antipolar orthorhombic (Pbca) HfO2 doped with 12.5 cat.% Ti, clamped to the polar phase's (001) plane at 0% biaxial strain, in its own lowest orientation, one quasi-random Hf28Ti4O64 cell by r²SCAN+rVV10 → Ti effective coordination number 6.5, mean bond distance of Ti to its bonded neighbours 2.046 Å, Hf effective coordination number 6.9, mean bond distance of Hf to its bonded neighbours 2.133 Å, O effective coordination number 3.4, mean bond distance of O to its bonded neighbours 2.118 Å
V-substituted TiO2 (rutile phase, 4 V replacing Ti, 1 Ti vacancy, 16 f.u. cell), lowest arrangement found, stress-free, space group C2 by r²SCAN+rVV10 (remark: not checked against measurements) → effective coordination number (ECoN) of Ti 5.9, largest deviation of Ti from its ideal lattice site 0.17 Å, largest deviation of O from its ideal lattice site 0.19 Å